Calculated properties

| formula | symmetry | case | method | remark | ΔE_sub [eV] |
|---|---|---|---|---|---|
| In₃Te₄ | No. 166 | substitutional Mg on the In site (MgIn) (site 2 of 2), 1 in 12 | PET-OMAD-S (machine-learned potential) | doubtful: it includes the strain energy of another functional's geometry | -0.66 |
| La₃O₃Sn | No. 2 | substitutional S on the O site (SO) (site 3 of 3), 1 in 12 | r²SCAN | doubtful | 2.37 |
| In4As3Sb | P-4m2 | S substituting for As (site 2 of 2), 1 in 12 | r²SCAN | doubtful | -0.30 |
| Ge₂LaRu₂Sr | No. 99 | substitutional Zn on the Ge site (ZnGe) (site 1 of 2), 1 in 8 | HSE | - | 1.51 |
| AgBSe₂ | - | substitutional Ge on the B site (GeB) in a sheet, 1 in 8 | LDA | doubtful: it includes the strain energy of another functional's geometry | 0.61 |
| Al₃MoRu₄ | No. 139 | substitutional Ir on the Ru site (IrRu), 1 in 16 | GGA-PBEsol | - | -0.55 |
| Ba₂Ga₅SnSr₃ | No. 187 | substitutional In on the Sn site (InSn), 1 in 4 | GGA-PBEsol | doubtful | 1.00 |
| NbSe₈TiW₂ | No. 187 | substitutional Ta on the W site (TaW), 1 in 8 | r²SCAN+rVV10 | - | -0.96 |
| Ag₂BaS₃SeSn | No. 1 | substitutional Mn on the Ag site (MnAg) (site 2 of 2), 1 in 8 | GGA-PBEsol | - | 0.47 |
| Al₃Rh₂Ru | No. 123 | substitutional Zn on the Al site (ZnAl) (8-fold site), 1 in 12 | GGA-PBEsol | - | 1.32 |
| BiCu₄P₁₀ | No. 160 | substitutional Ge on the Bi site (GeBi), 1 in 4 | PET-OMAD-S (machine-learned potential) | - | -0.30 |
| CsCl-type RuSi | Pm-3m | Sb substituting for Ru, 1 in 16 | r²SCAN | doubtful: two programs disagree under PBEsol | 7.04 |
| Al₂MnTi | No. 123 | substitutional Re on the Mn site (ReMn), 1 in 8 | r²SCAN | doubtful | 0.21 |
| Ba2AgAuSb2 | P-6m2 | Si substituting for Sb (next to 3 Ag), 1 in 8 | PET-OMat-S (machine-learned potential) | - | 1.49 |
| BiIn₂Ni₂ | No. 156 | substitutional Pb on the Bi site (PbBi), 1 in 6 | HSE | doubtful: it includes the strain energy of another functional's geometry | -0.12 |
| AlC₂V₄ | No. 63 | substitutional B on the C site (B_C), 1 in 12 | GGA-PBEsol | - | 0.63 |
| Cr₂PdTe₄ | No. 141 | substitutional Ni on the Cr site (NiCr), 1 in 8 | HSE | doubtful: it includes the strain energy of another functional's geometry | 0.27 |
| niobium(V) oxytriiodide (NbOI₃) | No. 5 | substitutional vanadium on the Nb site, 1 in 6 | GGA-PBEsol | doubtful: it includes the strain energy of another functional's geometry | 0.96 |
| D019 Fe₃Sn | - | substitutional Cd on the Fe site (CdFe), 1 in 18 | GGA-PBEsol | - | 1.50 |
| Ge₂Sc₅Te₂ | No. 64 | substitutional Si on the Ge site (SiGe), 1 in 8 | GGA-PBEsol | - | 0.11 |
| diantimony trisulfide (Sb₂S₃) | No. 2 | substitutional Ge on the Sb site (GeSb) (site 3 of 4), 1 in 16 | HSE06+D3(BJ) | doubtful: it includes the strain energy of another functional's geometry | 1.10 |
| α-tin(II) oxide | No. 129 | substitutional Ag on the Sn site (AgSn), 1 in 16 | HSE | doubtful: it includes the strain energy of another functional's geometry | 1.88 |
| BPtRh₂Y | No. 10 | substitutional Hf on the Y site (HfY), 1 in 6 | SG4 | doubtful: it includes the strain energy of another functional's geometry | 0.55 |
| anti-CdI2-type ditantalum carbide | - | substitutional Sn on the Ta site (SnTa), 1 in 18 | SevenNet-l3i5 (machine-learned potential) | - | 2.63 |
| rhombohedral trinickel carbide | - | substitutional Be on the Ni site (BeNi), 1 in 24 | r²SCAN | - | 0.14 |
| thortveitite-type In2Ge2O7 | C2/m | Se substituting for In, 1 in 6 | r²SCAN | doubtful: this method may have relaxed the cell to another structure than the given one | 6.64 |
| AuCrSe₄ | No. 10 | substitutional Ta on the Cr site (TaCr), 1 in 4 | SevenNet-l3i5 (machine-learned potential) | - | -0.53 |
| AgInSe2O8 | C2/m | S substituting for O (site 2 of 3), 1 in 32 | LDA | doubtful: it includes the strain energy of another functional's geometry | 1.80 |
| BrSbSr₂ | No. 166 | substitutional Se on the Sb site (SeSb), 1 in 7 | r²SCAN | doubtful | -1.39 |
| In2GaBAs4 | Pm | Te substituting for As (site 7 of 8), 1 in 16 | r²SCAN-L | doubtful: it includes the strain energy of another functional's geometry | 0.47 |
| ordered Ge₀.₁₂₅Si₀.₈₇₅ | No. 160 | substitutional Al on the Si site (AlSi) (site 12 of 14), 1 in 42 | LDA | doubtful: it includes the strain energy of another functional's geometry | 0.78 |
| Sc2Se | P63/mmc | Zr substituting for Sc, 1 in 16 | LDA | doubtful: it includes the strain energy of another functional's geometry | 0.16 |